Formula & Symmetry & experiment & Method & Remark & Result \\
\hline
NaLiTa2O6 & R3 & - & MACE-MPA-0 (machine-learned potential) & - & Hill-averaged shear modulus G$_{H}$ 70.68 GPa; VRH-averaged elastic modulus E 172.7 GPa; stiffness matrix element C11 200.6 GPa; stiffness matrix element C12 40.98 GPa; stiffness matrix element C13 60.74 GPa; stiffness matrix element C33 206.3 GPa \\
Zn$_{2}$PBr & R3m & - & PET-OMAD-S+D3(BJ) (machine-learned potential) & - & Hill-averaged shear modulus G$_{H}$ 17.75 GPa; VRH-averaged elastic modulus E 46.90 GPa; stiffness matrix element C11 106.8 GPa; stiffness matrix element C12 52.44 GPa; stiffness matrix element C13 14.62 GPa; stiffness matrix element C33 54.80 GPa \\
ordered Hf$_{0.5}$Ti$_{0.5}$VZn$_{6}$ & I4/mmm & - & PET-MAD-S 1.6 (machine-learned potential) & - & Hill-averaged shear modulus G$_{H}$ 58.41 GPa; VRH-averaged elastic modulus E 148.5 GPa; highest Gamma-point phonon wavenumber of the calculated cell 269.2 cm^-1; energy relative to the composition-weighted average of TiVZn$_{6}$ and HfVZn$_{6}$ in their P4/mmm forms 2.202 meV atom⁻¹ \\
Cs$_{2}$TeSe$_{2}$ & Cmc2$_{1}$ & - & MACE-MPA-0 (machine-learned potential) & - & Hill-averaged shear modulus G$_{H}$ 5.75 GPa; VRH-averaged elastic modulus E 14.77 GPa; highest Gamma-point phonon wavenumber of the calculated cell 203.4 cm^-1; energy relative to the composition-weighted average of Cs$_{2}$Te$_{3}$ and Cs$_{2}$Se$_{3}$ in their Cc forms -30.86 meV atom⁻¹; Voigt-Reuss-Hill Poisson ratio ν$_{VRH}$ 0.285; polycrystalline longitudinal sound velocity 2.101 km s⁻¹ \\
Fe$_{2}$CoNi & Imm2 & - & MEAM (force field) & - & Hill-averaged shear modulus G$_{H}$ 71.07 GPa; VRH-averaged elastic modulus E 190.7 GPa; Voigt-Reuss-Hill Poisson ratio ν$_{VRH}$ 0.342; polycrystalline longitudinal sound velocity 5.959 km s⁻¹; transverse acoustic velocity v$_{T}$ in polycrystalline form 2.922 km s⁻¹; Debye temperature from elastic constants 433.6 K \\
GePb$_{3}$C$_{3}$Sn & Pmm2 & - & MACE-MPA-0 (machine-learned potential) & - & Hill-averaged shear modulus G$_{H}$ 34.62 GPa; VRH-averaged elastic modulus E 90.65 GPa; highest Gamma-point phonon wavenumber of the calculated cell 468.9 cm^-1; Voigt-Reuss-Hill Poisson ratio ν$_{VRH}$ 0.309; polycrystalline longitudinal sound velocity 3.837 km s⁻¹; transverse acoustic velocity v$_{T}$ in polycrystalline form 2.017 km s⁻¹ \\
BiSb3Te6 & Pm & Bi0.5Sb1.5Te3 (alloy, R-3m): shear modulus 21.1 GPa (initial sample before powdering, 4 mass% excess Te, ultrasonic), Young's modulus 48 GPa (polycrystal, ball milled, spark plasma sintered, grain size about 0.5 um, PEM), Poisson's ratio 0.28 (polycrystal, melt spun, plasma activated sintered) & PET-OMat-S+D3(BJ) (machine-learned potential) & - & Hill-averaged shear modulus G$_{H}$ 15.99 GPa; VRH-averaged elastic modulus E 40.74 GPa; Voigt-Reuss-Hill Poisson ratio ν$_{VRH}$ 0.274 \\
ordered Sn$_{0.5}$Ge$_{0.5}$I$_{2}$ & P2/m & - & rVV10 & - & Hill-averaged shear modulus G$_{H}$ 8.44 GPa; VRH-averaged elastic modulus E 21.97 GPa; energy relative to the composition-weighted average of GeI$_{2}$ and SnI$_{2}$ in their R-3m forms 6.811 meV atom⁻¹; Voigt-Reuss-Hill Poisson ratio ν$_{VRH}$ 0.302 \\
WMoC & P21212 & - & PET-MAD-S 1.6 (machine-learned potential) & - & Hill-averaged shear modulus G$_{H}$ 112.2 GPa; VRH-averaged elastic modulus E 298.6 GPa; Voigt-Reuss-Hill Poisson ratio ν$_{VRH}$ 0.331; polycrystalline longitudinal sound velocity 5.844 km s⁻¹; transverse acoustic velocity v$_{T}$ in polycrystalline form 2.940 km s⁻¹; Debye temperature from elastic constants 423.6 K \\
BiAsSb$_{2}$S$_{6}$ & Cm & - & DFT-LDA & doubtful: it relaxed to a cell whose proportions differ from the given one's by over 8% & Hill-averaged shear modulus G$_{H}$ 16.37 GPa; VRH-averaged elastic modulus E 42.03 GPa; highest Gamma-point phonon wavenumber of the calculated cell 319.4 cm^-1; energy relative to the composition-weighted average of BiSbS$_{3}$ and AsSbS$_{3}$ in their C2/m forms 7.021 meV atom⁻¹; Voigt-Reuss-Hill Poisson ratio ν$_{VRH}$ 0.284 \\
TiTaAl$_{4}$ & P2/m & - & PET-OMat-S (machine-learned potential) & - & Hill-averaged shear modulus G$_{H}$ 72.63 GPa; VRH-averaged elastic modulus E 181.2 GPa; Voigt-Reuss-Hill Poisson ratio ν$_{VRH}$ 0.247; polycrystalline longitudinal sound velocity 6.103 km s⁻¹; transverse acoustic velocity v$_{T}$ in polycrystalline form 3.536 km s⁻¹; Debye temperature from elastic constants 463.2 K \\
SrBiSbO$_{6}$ & P312 & - & SevenNet-l3i5 (machine-learned potential) & - & Hill-averaged shear modulus G$_{H}$ 36.56 GPa; VRH-averaged elastic modulus E 94.78 GPa; highest Gamma-point phonon wavenumber of the calculated cell 595.1 cm^-1; energy relative to the composition-weighted average of SrSb$_{2}$O$_{6}$ and SrBi$_{2}$O$_{6}$ in their P-31m forms 5.650 meV atom⁻¹; Voigt-Reuss-Hill Poisson ratio ν$_{VRH}$ 0.296; polycrystalline longitudinal sound velocity 4.607 km s⁻¹ \\
ordered PbSe$_{0.25}$S$_{0.75}$ & Pm-3m & - & GGA-PBE & - & Hill-averaged shear modulus G$_{H}$ 28.66 GPa; VRH-averaged elastic modulus E 72.33 GPa; energy relative to the composition-weighted average of PbS and PbSe in their Fm-3m forms 10.03 meV atom⁻¹; Voigt-Reuss-Hill Poisson ratio ν$_{VRH}$ 0.262; polycrystalline longitudinal sound velocity 3.451 km s⁻¹; transverse acoustic velocity v$_{T}$ in polycrystalline form 1.960 km s⁻¹ \\
LaCu$_{3}$Ni$_{2}$ & Cmmm & - & PET-OMat-S (machine-learned potential) & - & Hill-averaged shear modulus G$_{H}$ 47.22 GPa; VRH-averaged elastic modulus E 124.7 GPa; highest Gamma-point phonon wavenumber of the calculated cell 273.4 cm^-1; energy relative to the composition-weighted average of LaNi$_{5}$ and LaCu$_{5}$ in their P6/mmm forms -30.04 meV atom⁻¹; Voigt-Reuss-Hill Poisson ratio ν$_{VRH}$ 0.320; polycrystalline longitudinal sound velocity 4.661 km s⁻¹ \\
SnSi3 & Fmm2 & - & GGA-PBEsol & - & Hill-averaged shear modulus G$_{H}$ 36.14 GPa; VRH-averaged elastic modulus E 91.50 GPa \\
Hf$_{3}$Fe$_{3}$Pb$_{2}$Ge & P-6 & - & SevenNet-0 (machine-learned potential) & - & Hill-averaged shear modulus G$_{H}$ 12.60 GPa; VRH-averaged elastic modulus E 36.31 GPa; highest Gamma-point phonon wavenumber of the calculated cell 273.2 cm^-1; Voigt-Reuss-Hill Poisson ratio ν$_{VRH}$ 0.441 \\